Simulation summary

HSE06 predicts that orthorhombic Zr2BAs (Cmcm, orthorhombic) has a θ_D from elastic constants of 485.6 K.
PBEsol gives trigonal MnCa2S3 (P-3m1, trigonal) (remark: not the ground state) a θ_D from elastic constants of 428.4 K.
r2SCAN gives orthorhombic Ge2HfSiO8 (Pmmm, orthorhombic) a θ_D from elastic constants of 704.4 K.